Computed values

CISb (#59) | HSE06+D3 | calculated density 3.398 g/cm³ | mean nearest-neighbour (NN) spacing 1.898 Å | a-axis length 4.705 Å | b-axis lattice constant 6.851 Å | cell length c 7.902 Å | average Sb-site bond length (first coordination sphere) 1.856 Å
Cu3GeTe2 (P63/mmc) | r2SCAN+rVV10 | calculated density 7.252 g/cm³ | mean nearest-neighbour (NN) spacing 2.562 Å | a-axis length 4.140 Å | cell length c 15.99 Å | average Cu-site bond length (first coordination sphere) 2.688 Å
TiPtO4 (Cmmm) | rev-vdW-DF2 | calculated density 7.849 g/cm³ | mean nearest-neighbour (NN) spacing 1.978 Å | a-axis length 6.460 Å | b-axis lattice constant 6.514 Å | cell length c 3.086 Å | minimum nearest-neighbour distance for Pt 2.003 Å
PdZn2Al (P63/mmc) | r²SCAN | calculated density 7.164 g/cm³ | mean nearest-neighbour (NN) spacing 2.520 Å | a-axis length 4.217 Å | cell length c 7.951 Å | mean bond length between the Pd site and its 11 nearest neighbours 2.662 Å